DFT results

rev-vdW-DF2 predicts that SiClF₃(a) → SiF₃(a) + Cl(a) on the Si-terminated (10-12) face of TaSi₂ has a Si-Cl bond length in the transition state (breaking bond) of 2.15 Å, a transition-state imaginary-mode wavenumber with immobile slab atoms, sign dropped of 84 cm-1, a net adsorbate charge at the transition state from Bader analysis of -0.25 e and a ZPE difference between transition state and initial state of -0.03 eV.

transition-state theory on RPBE predicts that a single O adatom on bare TiN(100) (remark: the same calculation in r2SCAN+rVV10 missed its lab check on barriers; the program warned about an electronic state; the prefactor is assumed, and may be tenfold off) has a rate constant k_hop(25 °C) per path, easiest direction of 4.5e-06 s⁻¹, a rate constant k_hop(100 °C) per path, easiest direction of 0.025 s⁻¹, a rate constant k_hop(250 °C) per path, easiest direction of 500 s⁻¹ and a rate constant k_hop(400 °C) per path, easiest direction of 130000 s⁻¹.

LAK on r²SCAN geometries gives an O atom (bonded to 2 In and 1 Ga; to 3 In and 1 Ga without the defect; 3.66 Å from the defect) at interstitial H (charge -1; as H on metal; nearest metals In at 1.9 Å, In at 2.1 Å, In at 2.9 Å, In at 3.0 Å and Zn at 3.4 Å) in amorphous indium gallium zinc oxide with an atomic ratio of In:Ga:Zn = 4:1:1 (remark: such values missed their lab check; a learned potential made the glass; usually not the lowest form at this charge; the sign means little, as η is near 1) a nuclear quadrupole coupling constant C_Q of ¹⁷O of 3.16 MHz.

ωB97M-V without VV10//ωB97X-D3(BJ) gives gaseous Y(NH2)2 (name: diamidoyttrium) a permanent dipole moment of 0.14 D.

r2SCAN meta-GGA predicts that the (305)[010] symmetric tilt grain boundary in C11b MoSi2 (remark: a lower structure may exist) has a shortest Mo-Mo contact of 3.02 Å, a minimum Mo-Si distance of 2.44 Å and a shortest Si-Si contact of 2.24 Å.

HSE06 hybrid DFT predicts that Fe in an interstitial position in boron carbide (Cm) (remark: a lower state may be missing; less sure for a partly filled d or f shell; a charge may not be stable; the host's gap may be too narrow; this method missed its lab check) has a (−1/−2) level relative to the valence band maximum of 3.71 eV and a (−1/−2) level's depth below the conduction band minimum of 0.09 eV.

DFT (PBEsol) predicts that monolayer SnS in the SnS-type structure (under +2% biaxial strain, relaxed from a polar initial structure) (remark: not checked against measurements) has a 2D normal stress along the armchair axis (tension positive, compression negative) of 0.84 N/m and a zigzag-direction 2D stress (positive in tension) of 1.22 N/m.

HSE06 hybrid DFT gives a vacant N site in sinoite (disilicon dinitride oxide) (spin magnetic moments of 0 and 1 μB in charge states +1 and 0, respectively) (remark: the same atoms are lower as another defect) a ΔQ in the one-dimensional configuration coordinate diagram (+1/0) of 3.15 amu^½ Å and a largest shift in atomic position between the relaxed +1 and 0 charge states of 0.39 Å.

HSE06 on r²SCAN geometries gives an O atom (bonded to 1 In and 2 Ga; 3.17 Å from the defect) at an O vacancy (charge 0; the missing O was bonded to 1 In and 2 Ga; nearest metals Ga at 1.6 Å, Ga at 1.7 Å, In at 2.2 Å, In at 3.3 Å and Ga at 3.5 Å) in amorphous In-Ga-O with In:Ga = 1:2 (remark: such values missed their lab check; a learned potential made the glass) a nuclear quadrupole coupling constant C_Q of ¹⁷O of 6.18 MHz.

PBE0-D3(BJ) gives the gas-phase reaction SiMe3(SMe) → SiMe3 + SMe (remark: not checked against measurements) a bond dissociation enthalpy, ΔH_298 of 362.3 kJ mol⁻¹ and a ΔS(298 K, 1 bar) for the reaction of 164 J/(mol K).

optB88-vdW//rev-vdW-DF2 gives the dissociation of adsorbed MoCl₅ into adsorbed MoCl₄ and Cl on B-precovered Mo(110) (23.2 B atoms per nm²) (1.12 nm² of surface per periodic cell) (remark: the same calculation in rev-vdW-DF2 missed its lab check on clean surfaces' barriers; the clean surface's value is doubtful; the saddle is mainly another motion than the bond's breaking; it binds differently on the clean surface; further bonds break past the saddle) a difference in gas-referenced transition-state energy between the covered and clean surfaces (covered − clean) of 5.08 eV.

ωB97X-D3(BJ) gives gaseous CH2NHMe⁻ (singlet, anion of: methylaminomethyl radical) (remark: more diffuse functions might bind the anion more; the ion is at best metastable) a zero point energy (ZPE) of 2.089 eV.

r2SCAN meta-GGA gives Os substituting for Ru at the (111) coherent twin boundary in ruthenium (Fm-3m) (remark: this method missed its lab check) a change in fault energy per 1% of sites, estimated for a dilute random solid solution of -0.1 mJ/m².

r2SCAN meta-GGA gives an O atom (bonded to 1 In, 1 Ga and 1 Zn at 1.82 to 2.13 Å) in amorphous form of InGaZnO₄ (quenched structure 4, no defects) (remark: such values missed their lab check; a learned potential made the glass) a nuclear quadrupole coupling constant C_Q of ¹⁷O of 5.10 MHz and an EFG asymmetry parameter η of 0.80.

HSE06 on r²SCAN+rVV10 geometries predicts that polar orthorhombic (Pca21) HfO2 with uncompensated vacancies on 3.12% of the O sites ((111) film at -2% biaxial strain, Hf32O62 cell, uniform polarization reversal with the polar and spacer layers swapping roles) has a theoretical band gap (at the transition state) of 2.3 eV.

r2SCAN meta-GGA gives vacancy-compensated Gd-doped Pca2₁ Hf₀.₅Zr₀.₅O₂, Gd on 6.25% of cation sites and vacancies on 1.56% of O sites ((111) film, -2% biaxial strain, Hf₁₅Zr₁₅Gd₂O₆₃ SQS cell, homogeneous polarization switching via Pbcm with O crossing the cation planes) (remark: not checked against measurements) a ΔEsw (switching barrier) of 141.3 meV per formula unit, a total energy change on polarization reversal with the dopant configuration frozen of 10.2 meV per formula unit and a half of the polarisation reversal 2P_s along the c-axis of 66.0 μC/cm2.

a collision-limit estimate on PBE0-D3(BJ) predicts that the gas-phase reaction HfCl(OiPr)3 → HfCl(OiPr)2 + OiPr (remark: not checked against measurements) has a common logarithm of an upper bound on the high-pressure-limit rate constant in s⁻¹ at 200 °C of -33.8, a common logarithm of an upper bound on the high-pressure-limit rate constant in s⁻¹ at 300 °C of -24.4 and a common logarithm of an upper bound on the high-pressure-limit rate constant in s⁻¹ at 400 °C of -17.8.

harmonic transition-state theory on RPBE//rev-vdW-DF2 predicts that the reaction SiCl3I* → SiCl3* + I* on Si-terminated C49-TiSi2(021) (axes a < c < b) (remark: the reactant is unbound in this method, so this means little) has a log10 of the forward rate constant in s⁻¹ at 200 °C of 8.5, a log10 of the forward rate constant in s⁻¹ at 300 °C of 9.3 and a log10 of the forward rate constant in s⁻¹ at 400 °C of 9.8.

rev-vdW-DF2 predicts that *CHCF → *CCF + *H over Ir(111) (remark: this method missed its lab check) has an energy barrier for the surface reaction from the adsorbed initial state of 1.47 eV and a saddle-point energy with respect to the gaseous reactant of -2.26 eV.

r²SCAN on r²SCAN+rVV10 geometries predicts that a freestanding (001)-oriented brookite (Pbca) TiO₂ film 6 cation layers thick (hkl relative to a 9.2 Å × 5.4 Å × 5.1 Å cell, unpassivated) (remark: not checked against measurements) has a surface energy per unit area (mean of both faces) of 1.1 J m⁻² and a magnitude of the vacuum potential step across the slab of 0.00 eV.

LAK on r²SCAN geometries gives an O atom (bonded to 4 In at 2.23 to 2.33 Å) in amorphous indium gallium zinc oxide with an atomic ratio of In:Ga:Zn = 3:2:1 (quenched structure 1, no defects) (remark: such values missed their lab check; a learned potential made the glass) a nuclear quadrupole coupling constant C_Q of ¹⁷O of -1.67 MHz.

transition-state theory on ωB97M(2)//PBE0-D3(BJ) gives the gas-phase reaction Sn(hmds)2 + H2O → Sn(hmds)(OH) + SiMe3(NHSiMe3) (hmds: bis(trimethylsilyl)amido) (remark: not checked against measurements; the reactants first form a complex; the barrier from the reactants' complex may be much higher) a log10 k_eff (s⁻¹) per molecule at 100 Pa co-reactant pressure and 200 °C of 2.7, a log10 k_eff (s⁻¹) per molecule at 100 Pa co-reactant pressure and 300 °C of 2.6 and a log10 k_eff (s⁻¹) per molecule at 100 Pa co-reactant pressure and 400 °C of 2.4.

r²SCAN+rVV10 gives the reaction Si-H* + SiPh(OMe)3 → Si-SiPh(OMe)2* + MeOH (ligand exchange on a hydrogen-ended surface) on H-terminated Si(100)-(2×1) with one H per dimer atom (cell cross-section 1.18 nm² parallel to the surface) (remark: not checked against measurements) a precursor-state adsorption energy before reaction (negative = bound) of -0.51 eV, an energy of the separated products relative to the separated reactants of 0.61 eV, a reaction energy to the adsorbed product state, referenced to the separated reactants, before desorption of 0.27 eV and an E_des (product) of 0.34 eV.

PBEsol + Boltzmann transport gives TiPt₈ (I4/mmm) (remark: the same calculation in r2SCAN missed its lab check) a phonon-limited electrical resistivity along a at 295 K of 11.2 μΩ-cm, a ρc(295 K), phonon-limited of 9.90 μΩ-cm and an orientationally averaged phonon-limited resistivity at 295 K of 10.7 μΩ-cm.